Calculated properties

## orthorhombic TiSe2 (Pbcn, #60), biaxial ε∥ = -2.4%, (001) plane
vdW-DF-C09 results
remark: doubtful
near-Fermi-level density of states (DOS, window half-width ≈ 0.4 eV): 0.404 states/eV per atom

## tetragonal Hf3ZrTi2N6 (P4/mmm, #123)
DFT (PBEsol) results
near-Fermi-level density of states (DOS, window half-width ≈ 0.4 eV): 0.370 states/eV per atom

## trigonal Sc3NiPt2 (P-3m1, #164)
DFT (PBEsol) results
near-Fermi-level density of states (DOS, window half-width ≈ 0.4 eV): 0.661 states/eV per atom
energy relative to the composition-weighted average of ScNi and ScPt in their Pm-3m forms: -15.99 meV per atom

## monoclinic PdNb2S4TeSe (Cm, #8)
r²SCAN+D3(BJ) results
near-Fermi-level density of states (DOS, window half-width ≈ 0.4 eV): 0.163 states/eV per atom
maximum zone-centre phonon frequency ω_max of the modelled cell: 376.9 1/cm
energy relative to the composition-weighted average of PdNb2S4Se2 and PdNb2S4Te2 in their C2/m forms: -0.595 meV per atom

## tetragonal Ru3ZnSi2 (P4/mmm, #123)
DFT (PBEsol) results
near-Fermi-level density of states (DOS, window half-width ≈ 0.4 eV): 0.567 states/eV per atom

## trigonal Mn5Hg3S8 (P3m1, #156)
DFT (PBEsol) results
remark: not the ground state
near-Fermi-level density of states (DOS, window half-width ≈ 0.4 eV): 0.265 states/eV per atom
spin polarization ratio near the Fermi energy: -58.46 %
maximum site-projected spin moment: 4.300 μB

## Y2AsO2 (I4/mmm)
hybrid DFT (HSE06) results
near-Fermi-level density of states (DOS, window half-width ≈ 0.4 eV): 0.133 states/eV per atom
maximum zone-centre phonon frequency ω_max of the modelled cell: 645.7 1/cm

## cubic Zr3As4 (I-43d, #220)
DFT (r2SCAN) results
near-Fermi-level density of states (DOS, window half-width ≈ 0.4 eV): 0.208 states/eV per atom
maximum zone-centre phonon frequency ω_max of the modelled cell: 221.0 1/cm

## hexagonal Ir7Ru (P-6m2, #187)
OFR2 results
near-Fermi-level density of states (DOS, window half-width ≈ 0.4 eV): 1.147 states/eV per atom
alloy formation energy referenced to the P63/mmc phases of ruthenium and iridium: -29.25 meV per atom

## LiPd2Au9 (P-3m1)
DFT (r2SCAN) results
near-Fermi-level density of states (DOS, window half-width ≈ 0.4 eV): 0.307 states/eV per atom

## Pt2NiPdSi2 (P-4m2)
DFT (LDA) results
near-Fermi-level density of states (DOS, window half-width ≈ 0.4 eV): 0.200 states/eV per atom

## hexagonal Ba2CuAu (P6_3/mmc, #194)
vdW-DF3-opt2 results
near-Fermi-level density of states (DOS, window half-width ≈ 0.4 eV): 0.767 states/eV per atom
energy relative to the composition-weighted average of BaCu and BaAu in their P63/mmc forms: -37.63 meV per atom

## trigonal NbZr5C6 (P-3m1, #164), keeping the NbTi5C6 lattice
r²SCAN+SOC results
near-Fermi-level density of states (DOS, window half-width ≈ 0.4 eV): 0.191 states/eV per atom

## monoclinic Zr4V3CrGe4 (C2/m, #12), at a pressure of 5 GPa
DFT (r2SCAN) results
near-Fermi-level density of states (DOS, window half-width ≈ 0.4 eV): 0.456 states/eV per atom

## Ta4RhAu3 (I4/mmm)
DFT (PBEsol) results
near-Fermi-level density of states (DOS, window half-width ≈ 0.4 eV): 0.662 states/eV per atom
Hill-averaged shear modulus GH: 96.04 GPa
Hill-averaged Young's modulus: 252.9 GPa
maximum zone-centre phonon frequency ω_max of the modelled cell: 198.2 1/cm
energy relative to the composition-weighted average of TaRh and TaAu in their P4/mmm forms: -5.634 meV per atom
polycrystalline Poisson's ratio ν (Hill average): 0.317

## CuAu-I-type PtMn, biaxial ε∥ = +1.5%, (110) plane
optB88-vdW results
near-Fermi-level density of states (DOS, window half-width ≈ 0.4 eV): 0.584 states/eV per atom
maximum site-projected spin moment: 3.568 μB
strain energy per atom: 5.155 meV per atom
half-trace of the in-plane stress tensor (compression negative): 3.696 GPa
measured: unstrained PtMn (P4/mmm): ordered moment 4.3 μB (for Mn, neutron diffraction)

## CrPtPdCu (F222)
DFT (PBEsol) results
near-Fermi-level density of states (DOS, window half-width ≈ 0.4 eV): 0.810 states/eV per atom
spin polarization ratio near the Fermi energy: 50.40 %
maximum zone-centre phonon frequency ω_max of the modelled cell: 259.3 1/cm
maximum site-projected spin moment: 2.459 μB

## monoclinic Ti6C3N2 (C2/m, #12)
AM05 results
near-Fermi-level density of states (DOS, window half-width ≈ 0.4 eV): 0.355 states/eV per atom

## cubic Y3SnC (Pm-3m, #221)
HISS results
near-Fermi-level density of states (DOS, window half-width ≈ 0.4 eV): 0.371 states/eV per atom

## tetragonal ordered Hf0.5Zr2.5As4 (I-4, #82)
DFT (r2SCAN) results
near-Fermi-level density of states (DOS, window half-width ≈ 0.4 eV): 0.201 states/eV per atom
maximum zone-centre phonon frequency ω_max of the modelled cell: 220.3 1/cm
energy relative to the composition-weighted average of Hf3As4 and Zr3As4 in their I-43d forms: -0.091 meV per atom

## 9R-BaRuO3 (R-3m, #166), uniaxial strain ∥ [0001]: -1.6%
hybrid DFT (HSE06) results
near-Fermi-level density of states (DOS, window half-width ≈ 0.4 eV): 0.349 states/eV per atom
strain energy per atom: 2.563 meV per atom
stress along the uniaxial loading direction (positive for tension): -3.844 GPa

## orthorhombic Zr3Ti3MnCo2Pd3 (Cmm2, #35)
DFT (r2SCAN) results
near-Fermi-level density of states (DOS, window half-width ≈ 0.4 eV): 0.794 states/eV per atom
maximum zone-centre phonon frequency ω_max of the modelled cell: 291.1 1/cm
energy relative to the composition-weighted average of ZrTiCoPd and ZrTiMnPd in their P4mm forms: 2.47 meV per atom

## orthorhombic V2HfWS8 (Pmm2, #25)
r²SCAN+D3(BJ) results
near-Fermi-level density of states (DOS, window half-width ≈ 0.4 eV): 0.343 states/eV per atom
spin polarization ratio near the Fermi energy: 25.79 %
maximum site-projected spin moment: 0.975 μB

## triclinic YZr4O9 (P1, #1), at a pressure of 10 GPa
r²SCAN+D3(BJ) results
near-Fermi-level density of states (DOS, window half-width ≈ 0.4 eV): 0.276 states/eV per atom